Within HSE06, WMoCo (space group Imm2) is found to have an electronic density of states near the Fermi level (within about 0.2 eV) of 0.610 states/eV per atom and an average Fermi velocity of 4.131 10⁵ m/s. Ti (space group P6/mmm) (+1.2% shear strain between [11-20] and [1-100]) was studied in AM05, where its electronic density of states near the Fermi level (within about 0.2 eV) equals 1.003 states/eV per atom and its average Fermi velocity equals 2.172 10⁵ m/s. Pb2Si2CGe3 (space group Cmm2) was studied in PBEsol, where its electronic density of states near the Fermi level (within about 0.2 eV) equals 0.365 states/eV per atom. Within PBEsol, HfTa3W4 (space group P4/mmm) is found to have an electronic density of states near the Fermi level (within about 0.2 eV) of 0.914 states/eV per atom. Sr2CuO2Cl2 (space group I4/mmm) was studied in GAM, where its electronic density of states near the Fermi level (within about 0.2 eV) equals 0.127 states/eV per atom. Within HSEsol, Pt2Cu3 (space group I4/mmm) is found to have an electronic density of states near the Fermi level (within about 0.2 eV) of 0.289 states/eV per atom, a VRH shear modulus G of 52.41 GPa, an isotropic Young's modulus in the Voigt–Reuss–Hill (VRH) scheme of 144.4 GPa, an elastic modulus C11 of 302.7 GPa, an elastic modulus C12 of 143.8 GPa and an elastic modulus C13 of 192.6 GPa. BaTaO3 (space group Pm-3m) was studied in WC, where its electronic density of states near the Fermi level (within about 0.2 eV) equals 0.236 states/eV per atom, its VRH shear modulus G equals 104.3 GPa, its isotropic Young's modulus in the Voigt–Reuss–Hill (VRH) scheme equals 265.9 GPa, its elastic modulus C11 equals 388.5 GPa, its elastic modulus C12 equals 101.3 GPa and its elastic modulus C44 equals 84.01 GPa. Within MS0, Lu3PdNi2 (space group P4/mmm) (+1% biaxial strain in the (100) plane) is found to have an electronic density of states near the Fermi level (within about 0.2 eV) of 0.609 states/eV per atom. Within r²SCAN, ScMn2Al4 (space group I4/mmm) is found to have an electronic density of states near the Fermi level (within about 0.2 eV) of 0.472 states/eV per atom, a DOS spin polarization near EF of -29.31 %, a VRH shear modulus G of 74.53 GPa, an isotropic Young's modulus in the Voigt–Reuss–Hill (VRH) scheme of 175.5 GPa, an elastic modulus C11 of 178.4 GPa and an elastic modulus C12 of 70.20 GPa. NpAl3 (space group Pm-3m) (+1.5% uniaxial strain along [110]) was studied in HSE06 (remark: not the ground state), where its electronic density of states near the Fermi level (within about 0.2 eV) equals 0.353 states/eV per atom, its DOS spin polarization near EF equals -13.32 %, its largest local magnetic moment (spin contribution) equals 3.624 Bohr magnetons, its energy relative to the unstrained structure equals -113.5 meV atom⁻¹ and its uniaxial stress σ (positive in tension) equals 0.166 GPa. Experiment gives unstrained NpAl3 (AuCu3 type, Pm-3m) an ordered moment of 1.2 μB (for Np, neutron diffraction or Mössbauer). Within HISS, UCuP2 (space group P4/nmm) is found to have an electronic density of states near the Fermi level (within about 0.2 eV) of 0.194 states/eV per atom, a DOS spin polarization near EF of 21.04 % and a largest local magnetic moment (spin contribution) of 1.888 Bohr magnetons. Within HSE06, CaPt4In2Sn (space group R-3m) is found to have an electronic density of states near the Fermi level (within about 0.2 eV) of 0.296 states/eV per atom. ErSnO (space group P4/nmm) was studied in HSE06, where its electronic density of states near the Fermi level (within about 0.2 eV) equals 0.170 states/eV per atom, its DOS spin polarization near EF equals -1.09 % and its largest local magnetic moment (spin contribution) equals 2.972 Bohr magnetons. Within HSE12, Ti2ZrRuN4 (space group P-6m2) (pressurized to 6 GPa) is found to have an electronic density of states near the Fermi level (within about 0.2 eV) of 0.461 states/eV per atom. NbVN2 (space group Pmm2) (uniaxial strain ∥ [010]: +1.5%) was studied in r²SCAN, where its electronic density of states near the Fermi level (within about 0.2 eV) equals 0.109 states/eV per atom, its energy relative to the unstrained structure equals 3.552 meV atom⁻¹ and its uniaxial stress σ (positive in tension) equals 7.857 GPa. CoCuAl4 (space group C2/m) was studied in WC, where its electronic density of states near the Fermi level (within about 0.2 eV) equals 0.332 states/eV per atom. Co5In2Ni (space group R3m) was studied in PBEsol (remark: doubtful: the average over energy may be far from the value at the Fermi level itself, and can even change the other way), where its electronic density of states near the Fermi level (within about 0.2 eV) equals 1.078 states/eV per atom. Within PBEsol, MnRuRhGe (space group F-43m) (-3% (001) biaxial strain, out-of-plane dimension fixed) is found to have an electronic density of states near the Fermi level (within about 0.2 eV) of 0.551 states/eV per atom, an average Fermi velocity of 2.328 10⁵ m/s, a DOS spin polarization near EF of 95.78 %, a largest local magnetic moment (spin contribution) of 3.237 Bohr magnetons, a MAE per atom (> 0 for easy axis) of 0.025 meV atom⁻¹ and a MCA energy density (+ easy axis, − easy plane) of 0.316 MJ/m³. Within HSE06, AgScInAl (space group Pmmm) is found to have an electronic density of states near the Fermi level (within about 0.2 eV) of 0.400 states/eV per atom and an average Fermi velocity of 8.328 10⁵ m/s. Mn6CAs2 (space group P-31m) (pressurized to 10 GPa) was studied in PBEsol, where its electronic density of states near the Fermi level (within about 0.2 eV) equals 1.189 states/eV per atom, its DOS spin polarization near EF equals 2.28 %, its VRH shear modulus G equals 58.87 GPa, its isotropic Young's modulus in the Voigt–Reuss–Hill (VRH) scheme equals 164.1 GPa, its elastic modulus C11 equals 357.0 GPa and its elastic modulus C12 equals 198.8 GPa. Within LAK, Zr3Ti3GaBi2 (space group P-62m) (+2.4% (0001) biaxial strain) is found to have an electronic density of states near the Fermi level (within about 0.2 eV) of 0.368 states/eV per atom. Sc6In2CN (space group P4/mmm) was studied in HSE06, where its electronic density of states near the Fermi level (within about 0.2 eV) equals 0.285 states/eV per atom. Co2OS (space group Pmmn) was studied in PBEsol, where its electronic density of states near the Fermi level (within about 0.2 eV) equals 0.713 states/eV per atom. UNi2 (space group Cmcm) was studied in PBEsol+SOC, where its electronic density of states near the Fermi level (within about 0.2 eV) equals 2.182 states/eV per atom. Within mBEEF, LaOs2Zn2C (space group P4/mmm) is found to have an electronic density of states near the Fermi level (within about 0.2 eV) of 0.538 states/eV per atom. Ru7Ga3 (space group C2/m) was studied in r2SCAN+SOC, where its electronic density of states near the Fermi level (within about 0.2 eV) equals 0.758 states/eV per atom. Within HSE06, TaSiGe (space group P3112) (uniaxial strain ∥ [0001]: -1.6%) is found to have an electronic density of states near the Fermi level (within about 0.2 eV) of 0.276 states/eV per atom, an energy relative to the unstrained structure of 5.725 meV atom⁻¹ and a uniaxial stress σ (positive in tension) of -7.747 GPa. Ti5Ru3 (space group P4/mmm) (+2.4% (100) biaxial strain) was studied in PBEsol, where its electronic density of states near the Fermi level (within about 0.2 eV) equals 0.744 states/eV per atom, its energy relative to the unstrained structure equals 20.18 meV atom⁻¹ and its mean biaxial stress (tension positive) equals 8.882 GPa. SbPSe (space group P4/nmm) was studied in rVV10 (remark: doubtful), where its electronic density of states near the Fermi level (within about 0.2 eV) equals 0.437 states/eV per atom. Ti3Ru2Cu (space group P-3m1) was studied in LDA, where its electronic density of states near the Fermi level (within about 0.2 eV) equals 0.598 states/eV per atom. Within PBEsol, In2Al2NAs3 (space group Pmm2) is found to have an electronic density of states near the Fermi level (within about 0.2 eV) of 0.035 states/eV per atom. TaRh2 (space group Cmmm) (+1.5% (100) biaxial strain, out-of-plane dimension fixed) was studied in PBEsol, where its electronic density of states near the Fermi level (within about 0.2 eV) equals 0.526 states/eV per atom, its energy relative to the unstrained structure equals 11.68 meV atom⁻¹ and its mean biaxial stress (tension positive) equals 8.450 GPa.